Simulation summary

Compound, Symmetry, System, Theory, Mean lattice thermal conductivity at 300 K by the Boltzmann equation in r2SCAN [W/(m K)], Lattice thermal conductivity in r2SCAN at 300 K in the worst direction [W/(m K)], Ratio of the lattice thermal conductivity in r2SCAN at 300 K in the best direction to that in the worst, "Mean width of the phonons, as a share of their frequency, in r2SCAN at 300 K [%]", Share of the lattice thermal conductivity that is tunnelling between modes at 300 K by the Boltzmann equation in r2SCAN [%]
CaYO(BO3), Pnma, temperature: 300, Boltzmann equation in r²SCAN, 5.14, 3.59, 2.1, 1.7, 8
2H-YCuO2, P6_3/mmc, temperature: 300, Boltzmann equation in r²SCAN, 21.96, 19.64, 1.4, 1.7, 1